DFT results

crystal & symmetry & system & method & result \\
\hline
tetragonal O$_3$SrTi & #140 & Al$_{\mathrm{Ti}}$-Mg$_{\mathrm{Ti}}$ complex, charge state -1 & r²SCAN & Bader charge of Sr (mean over 3 atoms 4.8 Å from the defect's centre) 1.62 e \\
one Sr atom on free-standing monolayer 1H-WS2 with O in place of one S of the upper face & - & where it lands from below & r²SCAN+rVV10 & Bader charge of Sr 1.07 e; shortest Sr-S distance 2.95 Å \\